Simulation summary

According to ωB97X-D3(BJ), the gas-phase reaction MoOF4 + Si(OH)(OSiH3)3 → MoO(OSi(OSiH3)3)F3 + HF (second reactant: a molecular model of a lone silanol; surface modeled: silica) (remark: the new group bends back onto the metal, which a surface may not allow) has a reaction entropy at 298 K and 1 bar of -60.9 J/(mol K) and a zero-point contribution to the reaction enthalpy of -2.3 kJ/mol.

At the optB88-vdW//rev-vdW-DF2 level, the reaction CHNH* → CNH* + H* on Ni/Si-terminated NiSi(010) (axes b < a < c) (remark: not checked against measurements) shows a reaction energy (each species adsorbed separately) of 0.59 eV.

At the r2SCAN+rVV10 level, Ti-doped polar orthorhombic HfO2 (Pca2₁) with Ti on 6.25% of cation sites ((001)-oriented film at 0% biaxial strain, single Hf30Ti2O64 special quasirandom structure) shows a mean Bader charge of Ti of 2.36 e, a mean Bader charge of Hf of 2.73 e and a mean Bader charge of O of -1.35 e.

According to ωB97M-V//ωB97X-D3(BJ), Br atom elimination from SiHFBr upon gas-phase electron capture to leave the SiHF⁻ anion (remark: not checked against measurements) has a thermochemical threshold energy at 0 K of 1.86 eV.

According to rev-vdW-DF2, the reaction Si2* → 2 Si* on Si-terminated IrSi(011) (axes b < a < c) has a Si-Si distance in the transition state (breaking bond) of 2.98 Å, a magnitude of the transition state's imaginary frequency (rigid slab) of 98 cm-1, a net Bader charge on the adsorbate in the transition state of 1.31 e and a zero-point correction to the forward barrier of -0.02 eV.

According to r²SCAN, interstitial Li in alpha-TeO2 (P41212) (remark: this charge state isn't settled) has a Bader charge of the Li atom (defect charge -1) of 0.89 e.

At the r2SCAN on HSE06 geometries level, interstitial C in diamond cubic silicon (Fd-3m, No. 227) (charge -1, spin 1/2, about Cs symmetry, nucleus: C with 3 Si at 1.76 to 1.81 Å, part of the defect, 1.76 Å from the atom with the most spin) (remark: rough, as it's sensitive to the k-mesh; in a test radical the isotropic part was over 25% off the all-electron value) shows an isotropic ¹³C hyperfine coupling a of 10.8 MHz and an axial ¹³C hyperfine coupling b (A∥ = a + 2b) of 1.78 MHz.

At the PBEsol level, rutile TiO2 with 1 Zr for Ti in 8 formula units ((110) film clamped to the lattice of RuO2, space group P1) (remark: not checked against measurements; functionals give different space groups; for one orientation of the dopants) shows a lowest zone-center optical phonon (24-atom cell, no LO-TO splitting) of 25 cm-1 and a highest zone-center optical phonon (24-atom cell, no LO-TO splitting) of 826 cm-1.

According to r2SCAN+rVV10, GaN (wurtzite), La content 8.33% of cation sites ((0001)-oriented film at 0% biaxial strain, single Ga44La4N48 special quasirandom structure, monodomain) has a clamped-ion piezoelectric constant e33 of -0.93 C/m², an internal-strain part of the piezoelectric constant e33 of 1.85 C/m² and a clamped-ion elastic constant C33 of 412 GPa.

At the r2SCAN+rVV10 level, a Zr atom (in C9H17N2Zr; bonded to 2 N and 5 C, and to O of the surface) of the adsorbed product of the step O-H* + ZrCp(NMe2)3 → O-Zr(C5H5)(NMe2)2* + HNMe2 on hydroxylated α-cristobalite SiO2(101) (single silanols, 4.9 OH/nm²) (adsorption density 0.61 nm⁻²) (remark: the product may have lower forms) shows a shortest bond length Zr-N of 2.02 Å, a longest bond length Zr-N of 2.13 Å, a shortest bond length Zr-C of 2.51 Å, a longest bond length Zr-C of 2.55 Å, a bond length Zr-O (to the surface) of 2.00 Å and a height above the adsorbate-free surface's top heavy atom of 1.8 Å.

At the ωB97M-V//ωB97X-D3(BJ) level, the gas-phase dissociative ionization e⁻ + SnClI3 → SnClI2 + I⁺ + 2 e⁻ (remark: not checked against measurements) shows a thermochemical threshold energy at 0 K of 12.56 eV.

At the ωB97X-D3(BJ) level, the reaction of ZrF4 with N2H4 to form Zr(NH2NH)F3 and HF in the gas phase shows a reaction entropy at 298 K and 1 bar of -7.9 J/(mol K) and a zero-point contribution to the reaction enthalpy of -7.8 kJ/mol.

At the RPBE//r2SCAN+rVV10 level, the reaction Zr* + NH3(g) → Zr(NH3)* at the added Zr atom (originally bonded to 6 F) on β-ZrF4(100) with one extra ZrF4 unit (cell area 1.54 nm²) (remark: not checked against measurements) shows a reaction energy of the ligand's uptake of -0.65 eV.

At the r²SCAN level, an O atom (bonded to 2 In and 2 Ga at 1.95 to 2.31 Å) in amorphous In-Ga-Zn oxide (In:Ga:Zn = 2:1:2) (defect-free, quenched sample 1) (remark: such values missed their lab check; a learned potential made the glass; the sign means little, as η is near 1) shows a quadrupole coupling C_Q of ¹⁷O of 1.82 MHz and a field-gradient asymmetry η of 0.94.

According to optB88-vdW//rev-vdW-DF2, CCCH2CH(O)CC adsorbed on W(110) (remark: the same calculation in rev-vdW-DF2 missed its lab check) has a formation energy (against CH4(g), H2O(g) and H2(g)) of 3.92 eV.

According to PBE0-D3(BJ)//ωB97X-D3(BJ), the gas-phase ligand exchange Ir(acac)(CO)2 + Al(CH3)3 → Ir(CH3)(CO)2 + Al(acac)(CH3)2 (acac: acetylacetonate) (remark: not checked against measurements) has an activation enthalpy at 298 K (from separated reactants, singlet path) of -8.4 kJ/mol.

At the r²SCAN level, the complex formed by a Ga antisite on the Zn site and a Zn antisite on the Ga site in IGZO (InGaZnO4) (P2/m, No. 10) (row-ordered Ga/Zn, charge state 0) (remark: such values missed their lab check) shows an initial-state O 1s binding-energy shift from the perfect crystal (one atom 1.3 Å from the defect's centre) of 0.15 eV, an initial-state O 1s binding-energy shift from the perfect crystal (one atom 1.5 Å from the defect's centre) of -0.02 eV, an initial-state O 1s binding-energy shift from the perfect crystal (one atom 2.6 Å from the defect's centre) of -0.27 eV, an initial-state O 1s binding-energy shift from the perfect crystal (one atom 2.7 Å from the defect's centre, the lower in value of 2 sorts there) of -0.34 eV, an initial-state O 1s binding-energy shift from the perfect crystal (one atom 2.7 Å from the defect's centre, the higher in value of 2 sorts there) of 0.17 eV and an initial-state O 1s binding-energy shift from the perfect crystal (one atom 2.8 Å from the defect's centre) of 0.37 eV.

At the DD-RSH-CAM level, a Ge-for-Ti substitution in tausonite (strontium titanium oxide) (remark: this charge state isn't settled) shows a distance from the Ge atom to its nearest neighbour, O (charge +2) of 1.77 Å, a displacement of the Ge atom from the lattice site (charge +2) of 0.27 Å, a distance from the Ge atom to its nearest neighbour, O (charge 0) of 1.92 Å and a displacement of the Ge atom from the lattice site (charge 0) of 0.00 Å.

At the HSE06 (relaxed in HSE06) level, fluorine substituting for oxygen in amorphous indium gallium zinc oxide (In:Ga:Zn = 4:1:1) (4-fold O site, pre-defect In–O distances 2.12/2.15/2.17/2.20 Å) (remark: a learned potential made the glass; not checked against measurements; one site in one model) shows a reaction energy of filling the O vacancy (negative if favourable) (from ½F2, charge 0 when empty and +1 when filled, Fermi level at the conduction band minimum) of -4.46 eV and a reaction energy of filling the O vacancy (negative if favourable) (from ½F2, charge +2 when empty and +1 when filled, Fermi level at the conduction band minimum) of -3.35 eV.

According to CCSD(T)//ωB97X-D3(BJ), gaseous MeCH=NH (name: ethanimine) has a vertical ionization energy of 10.29 eV and an adiabatic ionization energy of 9.50 eV.

According to transition-state theory on optB88-vdW//r2SCAN+rVV10 (no better than guessing on published processes), the initial uptake of MoO2Cl2 after the inhibitor (dimethylamino)trimethylsilane (100 Pa; a full layer wherever it stays) on bare Pt(111) versus amorphous HfO2 with 6.7 OH per nm² (precursor at 10 Pa) (remark: r2SCAN+rVV10 missed its lab check on sticking probabilities; first steps on ideal surfaces, not a film's selectivity; one patch of a glass that a learned potential made; the limits are for a further step that takes 1 s or no time; this approach missed its lab check on selectivity; uptake on Pt(111) may be too high) has a lower limit of log10 of the uptake rate on Pt(111) over that on HfO2 (250 °C) of -7.6 and a upper limit of log10 of the uptake rate on Pt(111) over that on HfO2 (250 °C) of 2.3.

At the ωB97M-V/SMD//B3LYP-D4 level, Ga–As bond cleavage in Ga(OH)2(H2O)-AsH2 (a cluster model of GaAs) by H3PO4 in aqueous solution (1 M etchant, 6 more waters treated explicitly, bond from the metal to the incoming group forms first) (remark: this method missed its lab check; the change with temperature is unreliable; the metal has fewer neighbors than in many solids, so may react far more easily than its film; the metal may hold too few waters; ωB97M-V's barriers on metals are below measured ones) shows a Gibbs energy barrier at 80 °C (largest rise from the reactants or any minimum reached first) of 82.1 kJ/mol, a log10 of the Eyring rate per bond in s⁻¹ (80 °C, 1 mol/L of etchant) of 0.7, a Gibbs energy barrier at 160 °C (largest rise from the reactants or any minimum reached first) of 83.3 kJ/mol and a log10 of the Eyring rate per bond in s⁻¹ (160 °C, 1 mol/L of etchant) of 2.9.

At the LC-ωPBE-D3(BJ)/SMD//B3LYP-D4 level, aqueous-phase HF2⁻-induced scission of the phosphorus–oxygen bond in PO(OH)2-OPO(OH)2 (a cluster representing phosphorus-doped silica glass) (3 extra explicit H2O, [etchant] = 1 M, associative alternative to the lowest pathway found) (remark: this method missed its lab check) shows a Gibbs energy barrier at 25 °C (largest rise from the reactants or any minimum reached first) of 94.5 kJ/mol.

According to RPBE, a cluster of 3 Cu atoms on the bare TaC(100) surface (no chemical reaction with the support) (remark: the same calculation in r2SCAN+rVV10 missed its lab check) has an energy of the heaped or upright form less the flat-lying form of 0.26 eV.

At the r²SCAN level, an O atom (bonded to 4 In; 2.98 Å from the defect) at an O vacancy (charge 0; the missing O was bonded to 3 In; nearest metals In at 1.9 Å, In at 1.9 Å, In at 2.0 Å, Ga at 3.5 Å and In at 3.8 Å) in amorphous indium gallium zinc oxide with an atomic ratio of In:Ga:Zn = 3:1:1 (remark: such values missed their lab check; a learned potential made the glass) shows a quadrupole coupling C_Q of ¹⁷O of 0.92 MHz and a field-gradient asymmetry η of 0.45.

At the RPBE level, interstitial O in Al1 Zr1 (Cmcm, No. 63) (remark: not checked against measurements) shows a formation energy relative to that of O's most stable site (extreme Zr-rich limit, where a native defect costs no energy) of 0.00 eV, a formation energy relative to that of O's most stable site (extreme Al-rich limit, where a native defect costs no energy) of 0.00 eV and a formation energy relative to that of O's most stable site (chemical potentials midway between their two extremes) of 0.00 eV.

At the r2SCAN molecular dynamics level, one impact of a neutral 5 eV H atom on ML MoS2 (incident along the normal, on a line that passes 1.44 Å from S at the top and 1.89 Å from S at the top, slab at 0 K) (remark: one trajectory, not a mean) shows a closest approach of the projectile to any Mo atom of 1.53 Å, a closest approach of the projectile to any S atom of 1.38 Å, a greatest recoil energy of any of the slab's S atoms of 0.03 eV and a greatest recoil energy of any of the slab's Mo atoms of 0.02 eV.

According to r²SCAN, a Zn atom (bonded to 4 O; to 5 O without the defect; 3.42 Å from the defect) at an O vacancy (charge 0; the missing O was bonded to 2 In and 2 Zn; nearest metals In at 1.4 Å, Zn at 2.1 Å, In at 2.7 Å, Zn at 3.2 Å and Zn at 3.3 Å) in amorphous ternary oxide containing indium and zinc in a mole ratio of 1 to 3 (remark: not checked against measurements; a learned potential made the glass; includes a lasting rearrangement of the glass; with the core hole its sign may differ) has an initial-state Zn 1s binding-energy shift (relative to its element's mean in the defect-free film) of 0.19 eV and an initial-state Zn 1s binding-energy shift (relative to the same atom without the defect) of 0.56 eV.

According to detailed balance with unit sticking on r2SCAN+rVV10//rev-vdW-DF2, CH3CH(CH3)NCCHNC(CH3)CH3 adsorbed on Co/Si-terminated CoSi(100) (remark: the same calculation in rev-vdW-DF2 missed its lab check on binding energies; the slab's lower magnetic state isn't used) has a log10 of the desorption rate constant in s⁻¹ (200 °C) of -21.1, a log10 of the desorption rate constant in s⁻¹ (300 °C) of -13.6 and a log10 of the desorption rate constant in s⁻¹ (400 °C) of -8.4.

According to ωB97M-V without VV10//ωB97X-D3(BJ), gaseous Rh(CO)(PMe3) (name: carbonyl(trimethylphosphine)rhodium) has a dipole moment of 4.96 D.

According to PBE0-D3(BJ), the gas-phase reaction Nb(NEtMe)5 → NbH(NEtMe)4 + MeN=CHMe (remark: not checked against measurements) has an activation enthalpy at 298 K (one step) of 142.7 kJ/mol and an activation entropy at 298 K and 1 bar (one step) of -4 J/(mol K).

According to r2SCAN+rVV10//rev-vdW-DF2, the (110) surface of molybdenum disilicide (MoSi2) (I4/mmm, No. 139) (axes: 3.2 × 3.2 × 7.9 Å) (remark: not checked against measurements) has a work function of 4.21 eV. Experimentally, MoSi2 (I4/mmm) has a work function of 4.5 eV.